Al2S2ClBr (Cm) by rVV10 (remark: without LO-TO splitting) => highest Γ-point phonon frequency 532 cm^-1
CdZn3Se3Te (Pmm2), +1.2% uniaxial strain along [010] by r²SCAN (remark: without LO-TO splitting) => highest Γ-point phonon frequency 218 cm^-1
tetragonal calcium gallium oxide (Ca3Ga2O6) (I4/mmm, #139), external pressure of 6 GPa by PBEsol (remark: without LO-TO splitting) => highest Γ-point phonon frequency 723 cm^-1
tetragonal calcium cobalt manganese germanide (CaCoMnGe2) (I-4m2, #119) by PBEsol (remark: without LO-TO splitting) => highest Γ-point phonon frequency 302 cm^-1
LaTeF (P-6m2) by PET-OMAD-S (machine-learned potential) (remark: without LO-TO splitting) => highest Γ-point phonon frequency 263 cm^-1
tetragonal Mg1 N1 O1 Y1 (P4/mmm, #123) by LDA (remark: without LO-TO splitting) => highest Γ-point phonon frequency 531 cm^-1
K2ThBr6 (P-31m), -2% uniaxial strain along [11-20] by rVV10 (remark: without LO-TO splitting) => highest Γ-point phonon frequency 170 cm^-1
tetragonal tantalum palladium germanide (TaPdGe2) (P4/nmm, #129) by HSE06 (remark: without LO-TO splitting) => highest Γ-point phonon frequency 260 cm^-1